O4 Si1 Ti1 in C2, no. 5, +4.5% uniaxial strain along [001]
functional: r²SCAN
distance from silicon to the furthest atom in its first coordination sphere: 1.625 Å
mean transverse normal strain: 0.308 %